Crystal & Space group & Case & Functional & Residual Mg vacancy count & Residual O vacancy count & Final N_int + N_off-site + N_antisite & Number of same-species replacements & Final PKA displacement [Å] \\
\hline
magnesium oxide & Fm-3m, no. 225 & O primary knock-on atom (PKA), 184-atom simulation box at 0 K, one trajectory at recoil energy 42.8 eV, 6 bonded Mg neighbours, knock-on along [0.2 -0.44 1] at 26° to the direction towards one of them, Mg atom 4.6 Å forward along the recoil axis and 0.8 Å off it & r2SCAN molecular dynamics & 0.00 & 1 & 2 & 1 & 2.9 \\